uncharged 180° domain wall in a CuInP2S6-type monolayer of CuSbP2S6, started between two rows of mobile ions, two walls per 2 cells
functional: DFT (PBEsol)
remark: not checked against measurements; the wall may be at a saddle, and functionals differ widely
σDW (negative if stripe domains are more stable): -1.99 meV/Å
maximum polar displacement between domain walls normalized to the single-domain value: 0.94

NH₂NH on Cp-precovered Rh(111) (1.9 Cp/nm²), in-plane cell area 1.57 nm²
functional: rev-vdW-DF2
remark: this method missed its lab check on clean surfaces; the clean surface's cell may differ in width
change in adsorbate binding energy from the clean surface (positive = weakened, negative = strengthened): 0.33 eV

α-cristobalite SiO₂(101) surface with 4.9 single silanol groups per nm², band of the C-C stretch of CH bonded to two C and Ru (mixed with the bend of CH bonded to two C and Ru; scissor of CH2 bonded to two C; the higher in wavenumber of 2 such; one mode per cell) at the reacting site after the step Ru(chd)(CO)3 → Ru(chd)(CO)2* + CO (chd = 1,3-cyclohexadiene), in-plane cell area of 1.6 nm²
functional: rev-vdW-DF2
remark: the product may have lower forms
average length of the bonds undergoing the stretching vibration: 1.421 Å

monoclinic HfO₂ (space group P2₁/c, No. 14), aluminum–copper complex (Al_{Hf}–Cuᵢ), charge +1, spin 1/2, about C1 symmetry, nucleus: Hf with 7 O at 2.04 to 2.22 Å, 3.88 Å from the atom with the most spin
functional: DD-PBE0 on HSE06 geometries
net unpaired spin inside the atomic Voronoi polyhedron: 0.003 electrons